Simulation summary

Formula & Space group & Functional & Heat of formation [eV/atom] \\
\hline
Sc2Te3 & P3m1 & r2SCAN+rVV10 & -1.23 \\
Ti5Ga3 & I4/mcm & DFT (r2SCAN) & -0.51 \\
Ga3AlO6 & R-3 & r2SCAN+rVV10 & -2.44 \\
Ca3LaP3 & R3c, No. 161 & DFT (r2SCAN) & -1.47 \\
PHSF2 & P21/c, No. 14 & r2SCAN+rVV10 & -1.46 \\
Hf15OsGe16 & Cm, No. 8 & DFT (PBEsol) & -0.62 \\
ZnHfN2 & P3m1, No. 156 & DFT (r2SCAN) & -1.17 \\
YRh4B4 & P42/nmc & DFT (r2SCAN) & -0.64 \\